Computed values

aluminum orthoarsenate (#82), in the AlPO₄ lattice; MACE-MPA-0 (machine-learned potential); elastic constant C44 15.84 GPa; Poisson's ratio νH in the Hill approximation 0.208; vL (polycrystal) 4.075 km/s; transverse sound velocity vt of the polycrystalline aggregate 2.475 km/s; Debye temperature derived from elastic moduli 320.5 K
NbW₃S₈ (#8), uniaxial [010] strain of -1%; LAK; electronic DOS in a window of about ±0.4 eV centered on the Fermi energy 0.277 states/eV per atom
Al₆N₅Sb (#156); PET-MAD-S 1.6 (machine-learned potential) (remark: without LO-TO splitting); highest optical phonon frequency at Γ 827 cm-1
Mo₃ReS₅Se₃ (#156), uniaxial [11̄00] strain of +3%; PBE+D3(BJ); magnetic moment 0.04 μB per atom